Calculated properties

Compound & Space group & Method & G [GPa] & Young's modulus E [GPa] & experiment \\
\hline
intermetallic Pt$_2$CoGa & I4/mmm, No. 139 & r2SCAN & 82 & 217 & - \\
Mn3CoRu4 & P63/mmc & r2SCAN & 91 & 237 & - \\
MgAlBO4 & Pnma & r2SCAN+rVV10 & 124 & 304 & - \\
InVI$_3$ (indium vanadium iodide) & Pnma, No. 62 & r2SCAN+U+rVV10 & 14 & 35 & - \\
Sr$_2$BeSi$_2$O$_7$ & P-42$_1$m, No. 113 & r2SCAN & 63 & 160 & - \\
intermetallic Nb$_2$Mn$_3$Al & P6$_3$/mmc, No. 194 & r2SCAN & 104 & 239 & - \\
Mn$_{23}$B$_6$ (manganese boride) & Fm-3m, No. 225 & r2SCAN & 99 & 225 & - \\
Bi2O3(SeO4) & P21 & r2SCAN & 26 & 66 & - \\
FrCsPtSb$_2$ (francium cesium platinum antimonide) & Cmcm, No. 63 & r2SCAN+rVV10 & 8 & 22 & - \\
intermetallic Y$_6$Co$_{13}$Cu$_5$ & R-3m, No. 166 & PBEsol & 47 & 128 & - \\
intermetallic ZrNb$_3$Fe$_6$Ga$_2$ & P3m1, No. 156 & r2SCAN & 84 & 214 & - \\
intermetallic Ti$_5$Mo$_2$ & R-3m, No. 166 & r2SCAN & 32 & 88 & - \\
magnesium metaborate (MgB$_2$O$_4$) & C2/c, No. 15 & r2SCAN & 67 & 172 & - \\
MnF3 & I41/a & r2SCAN+U+rVV10 & 27 & 69 & - \\
TlSe-type thallium indium diselenide & - & r2SCAN+rVV10 & 16 & 42 & - \\
BiVO4 & P21/m & r2SCAN & 44 & 106 & - \\
half-Heusler titanium nickel tin & - & r2SCAN & 77 & 194 & shear modulus 67.5 GPa (half-Heusler, isotropic polycrystal, printed as c44, RUS), Young's modulus 171.6 GPa (half-Heusler, polycrystal, RUS) \\
Mn2HTeBr & No. 5 & r2SCAN+rVV10 & 13 & 36 & - \\
LiBe$_4$In$_4$Al$_5$Si$_6$N$_{20}$ & Pc, No. 7 & r2SCAN & 121 & 301 & - \\
intermetallic Ca$_3$Ni$_5$ & P6$_3$/mmc, No. 194 & r2SCAN & 34 & 89 & - \\
CsCuCoF$_6$ (cesium copper cobalt fluoride) & C2/c, No. 15 & r2SCAN+U & 26 & 68 & - \\
SmBiO4 & P21/c & r2SCAN & 76 & 196 & - \\
MnZrO$_3$ (manganese zirconium oxide) & R3c, No. 161 & r2SCAN & 73 & 193 & - \\
CrVO$_3$ (chromium vanadium oxide) & Ibca, No. 73 & r2SCAN+U & 96 & 251 & - \\